Computed values

Ti2PtNiSi2 (R3m, rhombohedral) / r2SCAN / volume per atom 15.6 Å3/atom